| formula | space group | system | method | remark | electron-wind parameter K = ρZ_wind for I ∥ jump vector, counted negative when the wind drives the atom along the electron flow [uOhm cm] |
|---|---|---|---|---|---|
| Nb | Im-3m | jump of one solute Mo atom into a neighboring Nb vacancy, 2.86 Å jump with fractional vector 0.5, 0.5, 0.5 | LAK + a wind-force scattering model | the same calculation in r2SCAN missed its lab check; its sign is often wrong in transition metals | 141 |
| Cu (copper) | Fm3̄m | migration of a substitutional Ta impurity atom into a neighboring V_Cu, 2.53 Å hop along (0, 0.5, 0.5) in fractional coordinates | LAK + a wind-force scattering model | the same calculation in r2SCAN missed its lab check; may depend on the cell's size | -570 |